DFT results

- HfCo6Ge6 in P6/mmm, +1% uniaxial strain along [11-20]: PET-OMat-S (machine-learned potential) volume per atom 13.3 A^3/atom
- cubic Si8Ge7C in F-43m, biaxially strained by +1% in the (001) plane: PET-MAD-S 1.6 (machine-learned potential) ΔE vs. the undeformed cell 1.836 meV/atom, direction-averaged in-plane stress σ_ip (positive for tension) 1.455 GPa